I-4 ZnGa2S4(100) on F-43m ZnS(100); r2SCAN+rVV10 with HSE06 band edges; valence offset (film less substrate) -0.222 eV; conduction offset (film less substrate) -0.0537 eV
P42/mnm TiO2(100) on I41/amd ZrSiO4(110), fit 2; r2SCAN+rVV10 with HSE06 band edges; valence offset (film less substrate) 0.600 eV; conduction offset (film less substrate) -2.52 eV